compound	space group	system	theory	remark	result
a-InGaZnO4 cooled at a rate of 3 × 10¹² K/s	-	In atom (with a share of the trapped electrons; neighbours O at 2.06, 2.12, 2.46 and 2.51 Å; nearest metal In at 2.96 Å; 1.78 Å from the defect) at an O vacancy (charge 0; the missing O was bonded to 2 In and 1 Zn; nearest metals In at 1.8 Å, In at 1.9 Å, Zn at 2.0 Å, Ga at 3.0 Å and Zn at 3.4 Å)	HSE06 ΔSCF on r2SCAN geometries	not checked against measurements; a learned potential made the glass	core-electron binding energy shift ΔCEBE of In 3d from the In mean in the defect-free film -0.41 eV
polar orthorhombic (Pca21) Hf0.5Zr0.5O2 with N on 1.56% of the anion sites and F on 1.56% of the anion sites	-	zero stress, single Hf16Zr16O62NF SQS, single domain, axis 1 ∥ long axis, axis 3 ∥ P (fluorite reference)	LDA	not checked against measurements	e33 -1.46 C/m2; e31 -1.18 C/m2; e32 -1.47 C/m2; e15 -0.17 C/m2; e24 0.71 C/m2
gas-phase reaction SnMe3(OMe) → SnHMe3 + HCHO	-	-	ωB97M-V//PBE0-D3(BJ)	not checked against measurements	one-step activation enthalpy at 298 K 214.9 kJ mol⁻¹; activation Gibbs energy ΔG‡ at 298 K and 1 bar for a single step 219 kJ mol⁻¹; activation Gibbs energy ΔG‡ at 500 K and 1 bar for a single step 221 kJ mol⁻¹; activation Gibbs energy ΔG‡ at 700 K and 1 bar for a single step 223 kJ mol⁻¹
[Hf(HPO4)(OH)4(H2O)]2− in water	-	octahedral, singlet, ligand bound by 1 phosphoryl O, protonated at phosphoryl O; ligand, in any protonation state: phosphate	ωB97M-V/SMD//B3LYP-D4 with no outer waters	-	HOMO level -9.691 eV; LUMO energy level (E_LUMO, potentially a diffuse state) 0.824 eV; solvation energy from a continuum solvent model -851.1 kJ mol⁻¹; dipole moment relative to the centre of mass 14.38 D
interstitial hydrogen in amorphous indium gallium zinc oxide (In:Ga:Zn = 3:2:1)	-	simulation cell of 174 atoms, sample ID 1	HSE06	a learned potential made the glass; the activation energy is too high, to judge by measurements	minimax barrier for long-range diffusion starting at the lowest-energy site, charge state +1 1.22 eV
layered hexagonal (held flat) Al0.75Sc0.25N with Ga on 16.7% of the cation sites	-	clamped to the wurtzite phase's (0001) plane at -2% biaxial strain, one quasi-random Al28Sc12Ga8N48 cell	r2SCAN+rVV10	-	volume per cation site 20.33 Å3; ratio of lattice constants c/a 1.483; average biaxial film stress σf (compressive negative) -40.9 GPa
amorphous Si2N2O with surface coverages of 1.7 nm⁻² for NH2, 3.4 nm⁻² for OH and 3.4 nm⁻² for NH	-	reaction O-H* + SiCl4 → O-SiCl3* + HCl, 1.18 nm² surface unit cell, gas-phase pressure of 10 Pa	transition-state theory on r2SCAN+rVV10	this method missed its lab check on sticking probabilities; its edge-sharing tetrahedra may be unusually reactive; one patch of a glass that a learned potential made; the slab has a lower form; with estimated vibrations	log10 of the site-normalised net rate (s⁻¹) at 150 °C, parallel reactions not considered -1.7; log10 of the site-normalised net rate (s⁻¹) at 250 °C, parallel reactions not considered -1.5; log10 of the site-normalised net rate (s⁻¹) at 350 °C, parallel reactions not considered -1.3; log10 of the site-normalised net rate (s⁻¹) at 450 °C, parallel reactions not considered -1.2
Co	P63/mmc	decohesion at a (0001) layer of silver atoms substituting for cobalt, 1 Ag per 4 primitive in-plane unit cells (planar density 4.78 × 10¹⁴ cm⁻²), electrically neutral cell, fracture plane between layers initially 1.98 Å apart	PBEsol	not checked against measurements	Griffith work of fracture after relaxation (both fracture surfaces together) 4.04 J/m2
gaseous AlCl3(AsH3)⁺	-	doublet, in loosely held pieces, cation of: (arsine)trichloroaluminium	ωB97X-D3(BJ)	DFT may falsely share the charge between the ion's pieces	zero-point vibrational energy 0.794 eV; lowest harmonic vibrational frequency 32 cm^-1; harmonic wavenumber of the highest-frequency mode 2405 cm^-1
short-circuited NbN(111)/wz-GaN(0001)/NbN(111) heterostructure with each electrode terminated by its Nb plane	-	slab spanning 8 cation planes, NaCl-structure NbN constrained to the film's in-plane lattice, one domain	PBEsol on r2SCAN+rVV10 geometries	the same calculation in HSE06 missed its lab check; an interface reacted; a band edge is near the Fermi level in r2SCAN+rVV10, so carriers may spill into the film; in GaN, electron barriers came out too high and hole barriers too low	Φn (P pointing away from the interface) 0.48 eV; n-type Schottky barrier with polarisation pointing towards the interface -0.06 eV; EF − EV at the interface that the polarisation points away from 1.46 eV; hole barrier Φh at the interface with positive bound polarization charge 1.99 eV
amorphous form of In2O3	-	O atom (bonded to 4 In; 3.17 Å from the defect) at interstitial H (charge +1; as a hydroxyl; nearest metals In at 2.6 Å, In at 2.8 Å, In at 2.9 Å, In at 3.2 Å and In at 3.3 Å)	HSE06 on r2SCAN geometries	such values missed their lab check; a learned potential made the glass	C_Q(¹⁷O) 2.67 MHz
CuTi5Sb3	P63/mcm	r2SCAN-relaxed structure	LAK	-	Fermi velocity averaged over the Fermi surface 3.25 ×10⁵ m/s
a shorted capacitor of tetragonal (P42/nmc) Hf0.5Zr0.5O2 (100) between W(110) electrodes	-	8 cation planes thick, ordered alloy, clamped to the polar phase's lattice, pseudocubic indices, fourfold axis in the plane along the polar phase's long axis, bcc W strained to fit the film, abrupt single-domain model, planes counted from an interface, mean of both sides	r2SCAN+rVV10	not checked against measurements	DOS at the Fermi level in cation layer 1 0.18 per eV per cation; DOS at the Fermi level in cation layer 2 0.013 per eV per cation; DOS at the Fermi level in cation layer 3 0.000825 per eV per cation; DOS at the Fermi level in cation layer 4 7.3e-05 per eV per cation
amorphous SiO2 surface bearing 4.1 OH groups per nm²	-	reaction O-H* + Hf(MeCp)2Me(OMe) → O-Hf(MeCp)2(OMe)* + CH4 (Hf(MeCp)2Me(OMe) = methoxo(methyl)bis(methylcyclopentadienyl)hafnium), surface cell area 1.45 nm²	r2SCAN+rVV10	not checked against measurements; one patch of a glass that a learned potential made; the gaseous product is hardly bound there; the reference surface relaxed to a lower form; the slab has a lower form	ΔEr for forming the adsorbed products from the non-interacting reactants -2.75 eV
monoclinic HfO2	P21/c	oxygen vacancies, +2 charged defects on 4-coordinated O sites, excluding scattering by free electrons and holes, mean over crystal directions	HSE06 (partly with r2SCAN force constants) + T-matrix and Boltzmann transport	the same calculation in r2SCAN missed its lab check on dopants that give free carriers; the defect's scattering is probably a little low; the host's anharmonic force constants fit less well than usual; a lower structure may have been missed; this charge state may not be the stable one	lattice heat conductivity for 1 × 10¹⁷ defects per cubic centimetre at room temperature 13.1 W/mK; phononic thermal conductivity at room temperature with 1 × 10¹⁸ defects per cubic centimeter 13.0 W/mK; lattice thermal conductivity at room temperature for a defect concentration of 1 × 10¹⁹ cm⁻³ 12.6 W/mK; lattice thermal conductivity at room temperature for a defect concentration of 1 × 10²⁰ cm⁻³ 10.1 W/mK; kL (300 K, defect conc. 1e21 cm⁻³) 5.21 W/mK
the gas-phase dissociation TeHPh → TeH + Ph	-	-	B2GP-PLYP-D3(BJ)//ωB97X-D3(BJ)	not checked against measurements	dissociation energy at 0 K 2.72 eV
Si	-	rhenium in an interstitial position, most favourable atomic arrangement for each defect charge	HSE06	-	defect relaxation volume in charge state +1 at EF = E_VBM 1.8 Å3; relaxation volume for q = +1, EF at the CBM -1.0 Å3; linear strain dependence of the formation energy under in-plane biaxial tension on (001), defect charge +1, Fermi level pinned at the valence band edge -14 meV/%; rate of change of formation energy with axial tensile strain, stress applied along [110] only, charge +1, electron chemical potential at the valence band maximum -7 meV/%
the gas-phase ion-pair formation e⁻ + PH(NH2) → PH⁺ + NH2⁻ + e⁻	-	-	B2GP-PLYP-D3(BJ)//ωB97X-D3(BJ)	not checked against measurements; a structure keeps a stray imaginary mode	reaction threshold energy from thermochemistry at 0 K 12.66 eV
electron-impact cleavage of gaseous [AlI3]2 into the monomer cation AlI3⁺, a neutral AlI3 monomer and 2 outgoing electrons	-	-	ωB97M-V//ωB97X-D3(BJ)	not checked against measurements	reaction threshold energy from thermochemistry at 0 K 10.51 eV
uncovered (110) face of molybdenum	-	surface Mo atom (bonded to 10 Mo, and to Hf of the adsorbate; 0.1 Å above the adsorbate-free surface's top heavy atom) beside intact adsorbed HfCp2Me2, at a coverage of 0.89/nm²	r2SCAN+rVV10	partly dissociated, with a bond stretched by over 18%; at best metastable, as a reacted form is lower	shortest Mo-Mo bond distance 2.68 Å; maximum Mo–Mo bond length 3.15 Å; surface–adsorbate Mo–Hf bond length 3.43 Å
beta-Si3N4	-	complex formed by an oxygen-for-nitrogen substitution and an oxygen-for-nitrogen substitution, q = 0, 3-fold coordinated N site, host N–Si bond lengths 1.73–1.74 Å	r2SCAN	such values missed their lab check	initial-state N 1s core-level binding energy shift relative to the pristine crystal for an atom 4.6 Å from the defect center -0.27 eV
adsorbed CHOH on N/Ti-terminated TiN(100)	-	-	rev-vdW-DF2	-	Bader charge on the adsorbate (net) -0.16 e; adsorption-induced work function shift Δφ for a surface area of 1.07 nm² per adsorbate 0.00 eV; maximum harmonic vibrational wavenumber of the adsorbate 3618 cm^-1
one N atom replacing one O atom in amorphous In-Ga oxide (In:Ga atomic ratio 1:2)	-	at the oxygen position bound to gallium at 1.90, 1.90 and 1.97 Å and to indium at 2.54 Å before defect formation	HISS	a learned potential made the glass; not checked against measurements, and a related check on crystals missed; a single hole may be bound too weakly; one site in one model	(0/+) defect level below the bottom of the conduction band 1.53 eV; (-/0) defect level below the bottom of the conduction band 2.30 eV; (0/+) defect level above the top of the valence band 2.48 eV; (-/0) defect level above the top of the valence band 1.71 eV
C	Fd-3m	Ga on C's site at the coherent twin boundary on (111), charge 0, with its carrier, as in a heavily doped crystal	r2SCAN	not checked against measurements	segregation energy at the site closest to the fault plane (negative = bound) -0.369 eV